Computed values

At the RPBE//r2SCAN+rVV10 level, the reaction Ge-O-H* + ZnEt2 → Ge-O-ZnEt* + C2H6 (next cycle's ligand exchange; following O-H* + GeCl4 → O-GeCl3* + HCl and then O-GeCl3* + H2O → O-GeCl2(OH)* + HCl and then O-GeCl2(OH)* + H2O → O-GeCl(OH)2* + HCl and then O-GeCl(OH)2* + H2O → O-Ge(OH)3* + HCl; the grafted Ge is bonded to one O of the surface) on α-cristobalite SiO2(101) surface with 4.9 single silanol groups/nm² (1.63 nm² surface cell) (remark: r2SCAN+rVV10 missed its lab check on barriers; other bonds change too) shows an E(TS) − E(adsorbed products) of 1.88 eV. At the RPBE//r2SCAN+rVV10 level, the etch step (*Si)2(*SiH)SiF + HF(g) + HF(g) → (*Si)(*SiH)SiF2 + *SiH + HF(g) (HF breaking the Si-Si back bond, with a second HF as the proton's relay) on (2×1)-reconstructed Si(100) carrying one H on every dimer atom (surface unit cell of 1.18 nm²) (remark: r2SCAN+rVV10 missed its lab check on barriers; the relay never takes the proton) shows a reverse reaction barrier with the products still adsorbed of 1.77 eV.